Calculated properties

crystal & system & theory & remark & result \\
\hline
amorphous In-Ga oxide (In:Ga = 2:1) & O atom (bonded to 2 In and 1 Ga; 3.99 Å from the defect) at an O vacancy holding one H (charge +1; as H on metal; the missing O was bonded to 4 In; nearest metals In at 2.2 Å, In at 2.2 Å, In at 2.5 Å, In at 2.6 Å and Ga at 3.6 Å) & HSE06 on r2SCAN geometries & such values missed their lab check; a learned potential made the glass & quadrupole coupling C_Q of ¹⁷O 6.02 MHz \\
amorphous In-Ga-Zn oxide (In:Ga:Zn = 1:3:2) & O atom (bonded to 1 In and 2 Ga; 2.62 Å from the defect) at interstitial H (charge -1; as H on metal; nearest metals Ga at 1.6 Å, Zn at 1.8 Å, Ga at 3.1 Å, In at 3.2 Å and Ga at 3.3 Å) & r2SCAN meta-GGA & such values missed their lab check; a learned potential made the glass; usually not the lowest form at this charge & quadrupole coupling C_Q of ¹⁷O 4.86 MHz; field-gradient asymmetry η 0.20 \\
amorphous multicomponent oxide with In, Ga and Zn cations in a mole ratio of 1:3:6 & O atom (bonded to 2 Ga and 1 Zn; 2.46 Å from the defect) at an O vacancy holding two H (charge 0; as two H on metals; the missing O was bonded to 1 Ga and 3 Zn; nearest metals Ga at 1.6 Å, Zn at 2.1 Å, Zn at 2.2 Å, Zn at 2.7 Å and Zn at 3.4 Å) & LAK on r2SCAN geometries & such values missed their lab check; a learned potential made the glass & quadrupole coupling C_Q of ¹⁷O 4.41 MHz \\
amorphous form of In₂O₃ & O atom (bonded to 4 In; 3.09 Å from the defect) at an O vacancy with one H 3.8 Å away (charge -1; as H on metal; the missing O was bonded to 3 In; the metals nearest to the vacant site are In at 1.8 Å, In at 1.9 Å, In at 2.2 Å, In at 3.5 Å and In at 3.5 Å) & r2SCAN meta-GGA & such values missed their lab check; a learned potential made the glass; it may ionize in a larger cell; metals trap two of the electrons, and in HSE06 such forms are almost never as stable as charge +1 & quadrupole coupling C_Q of ¹⁷O -2.13 MHz; field-gradient asymmetry η 0.32 \\